DFT results

Q: What does DFT (r2SCAN) give for antiperovskite Tb3AlC?
A: The ΔH_f is -0.50 eV per atom.